DFT results

formula & system & theory & remark & maximum Gibbs energy rise from the reactants or any minimum to a later transition state at 25 °C [kJ mol⁻¹] \\
\hline
hydrolysis of the Si–C bond of Si(OH)$_3$-CH$_3$ (a low-k organosilicate cluster model) in aqueous solution & 2 further explicit waters, in pure water, an alternative to the lowest path found, dissociative path & PBE0-D3(BJ)/SMD//B3LYP-D4 & this method missed its lab check; rough, as a constrained structure stands in for a saddle & 204.4 \\